Computed values

Crystal  System  Theory  Remark  Result
monoclinic HfO2(-111) hydroxylated to 2.3 bridged and 2.3 terminal OH groups/nm²  C atom (in C6H15O3Ti; bonded to H, O and 2 C; one of 2 alike) of the adsorbed product of the step O-Ti(OiPr)3* + H2O → O-Ti(OH)(OiPr)2* + iPrOH (earlier: Ti(OiPr)4 binds at O-H and loses OiPr as iPrOH), coverage = 0.76/nm2  r2SCAN+rVV10  the product may have lower forms  C-H bond distance 1.10 Å; C-O bond distance 1.45 Å; shortest C–C bond 1.51 Å; longest C–C bond length 1.52 Å; vertical position with respect to the top non-H surface atom prior to adsorption 1.4 Å
α-cristobalite SiO2(101) with 4.9 OCH3 per nm²  C atom (in CH3; bonded to 3 H, and to C of the surface) of reacted InMe3 (split into C2H6In (on O) and C2H6 (with CH3 from the slab, with no bond to the surface)), coverage 0.61 per nm²  r2SCAN+rVV10  other products may be lower  C-H bond distance 1.09 Å; d(C–C) to the surface 1.52 Å; vertical position with respect to the top non-H surface atom prior to adsorption 1.5 Å
hydroxylated α-Al2O3(1-102) surface with 4.1 terminal and 4.1 bridging OH groups per nm²  C atom (bonded to H and 2 C; 3.2 Å above the adsorbate-free surface's top heavy atom) of intact adsorbed pyridine, coverage = 0.82/nm2  r2SCAN+rVV10  -  C-H bond distance 1.08 Å; shortest C–C bond 1.38 Å; longest C–C bond length 1.39 Å
β-Si3N4(0001) with 6.0 OH and 6.0 NH per nm²  C atom (bonded to 3 H and C; 2.7 Å above the adsorbate-free surface's top heavy atom) of intact adsorbed GaEt3, coverage 0.67 per nm²  r2SCAN+rVV10  the surface is metastable, as it has a lower form  C-H bond distance 1.09 Å; carbon–carbon bond length 1.53 Å
bare Ti(0001)  C atom (in C3H7Si; bonded to 3 H and Si) of reacted SiMe3Cl (split into C3H7Si (on Ti), 2 × H (on Ti) and Cl (on Ti)), coverage 0.84 per nm²  r2SCAN+rVV10  other products may be lower  C-H bond distance 1.09 Å; C-Si bond distance 1.88 Å; vertical position with respect to the top non-H surface atom prior to adsorption 3.7 Å
diamond(100)-2×1, clean, symmetric-dimer model  surface C atom (bonded to H and 3 C; 0.1 Å above the adsorbate-free surface's top heavy atom) beside reacted EtOH (split into C2H5O (on C) and H (on C)), coverage = 0.99/nm2  r2SCAN+rVV10  other products may be lower  C-H bond distance 1.09 Å; shortest C–C bond 1.53 Å; longest C–C bond length 1.63 Å
bare Mo(110) surface  C atom (in C2H6FSi; bonded to 3 H and Si) of reacted SiMe3F (split into C2H6FSi (on Mo) and CH3 (on Mo)), coverage = 0.89/nm2  r2SCAN+rVV10  other products may be lower  C-H bond distance 1.09 Å; C-Si bond distance 1.88 Å; vertical position with respect to the top non-H surface atom prior to adsorption 3.9 Å
clean hexagonal La2O3(0001)  C atom (bonded to 3 H and C) of intact adsorbed EtSH, coverage = 0.83/nm2  r2SCAN+rVV10  at best metastable, as a reacted form is lower  C-H bond distance 1.09 Å; carbon–carbon bond length 1.52 Å; vertical position with respect to the top non-H surface atom prior to adsorption 3.0 Å